DFT results

substitutional Ru at the Al site of the Σ5 (310)[001] symmetric tilt grain boundary in CsCl-type NiAl, one impurity atom per 0.78 nm² by DFT-r2SCAN (remark: not checked against measurements) => solute segregation energy to the energetically preferred site from a substitutional site in bulk NiAl (negative if bound) -0.65 eV